Calculations on GaEr<sub>2</sub>Si (Pmc2<sub>1</sub>) with r²SCAN+rVV10 (remark: 4f moments left out) yield a maximum atomic magnetic moment μ<sub>max</sub> of 0.03 Bohr magnetons, a magnetization of 0.02 T and a modulus of the electron spin polarization P(E<sub>F</sub>) of 18 %.
Calculations on ordered Cu<sub>3</sub>Ta<sub>0.5</sub>Nb<sub>0.5</sub>Te<sub>4</sub>(3 1 1) surface (F-43m) with r2SCAN (remark: may be polar) yield a surface energy per unit area of 0.54 J/m2.
Calculations on Mg<sub>3</sub>H<sub>4</sub>O (P3m1) with r2SCAN yield a formation enthalpy of -0.88 eV atom⁻¹.
Calculations on corundum-type Ta<sub>2</sub>Mg<sub>4</sub>O<sub>9</sub> (P-3c1) with r²SCAN, quasi-harmonic to first order yield a mean linear thermal expansion coefficient at 300 K from r2SCAN of 8.1 ppm/°C, a r2SCAN average linear TEC in the range 300–1000 K of 9.8 ppm/°C, a mode-averaged Grüneisen parameter at 300 K calculated with the r²SCAN functional of 1.35 and a (∂P/∂T)_V at 300 K (r2SCAN) of 3.82 MPa/K.